First-principles data

TM run on Mo2VTe6 (C2/m) finished: net magnetic moment = 0.19 μB/atom
rev-vdW-DF2 run on trigonal TiMn2Se6 (P-3m1) finished: volume = 20.4 Å³/atom
MACE-MPA-0+D3(BJ) (machine-learned potential) run on stishovite (SiO2) (P4_2/mnm) finished: energy relative to the P1 structure = 37.83 meV/atom
WC run on MoWPt4Si6 (Pm) finished: computed band gap = 0.00 eV
HSE06+D3 run on trigonal Mg2Ga2S5 (P-3m1), biaxially strained by -1% in the (0001) plane finished: lattice constant a = 3.650 Å, lattice constant c = 15.38 Å, density = 3.261 g/cm³, mean distance to the nearest neighbour = 2.329 Å, shortest distance from Mg to its first shell of neighbours = 2.500 Å, longest distance from Mg to its first shell of neighbours = 2.591 Å
optB88-vdW run on cubic MnCr3Pt12 (Im-3m) finished: density of states within about 0.4 eV of the Fermi level = 1.100 states/eV per atom, spin polarisation near the Fermi level = 54.32 %, largest spin moment on one atom = 3.714 μB
PBEsol run on tetragonal Ba3AsClBr2 (P4/mmm), cell parameters taken from Sr3AsClBr2 finished: elastic constant C33 = 140.5 GPa, elastic constant C44 = 5.31 GPa, Poisson's ratio (Hill average) = 0.352
r2SCAN run on orthorhombic Sc3CuO (Cmcm), +1% axial strain in the [100] direction finished: density of states within about 0.2 eV of the Fermi level = 0.846 states/eV per atom, energy relative to the unstrained cell = 0.714 meV/atom, uniaxial stress, positive in tension = 1.490 GPa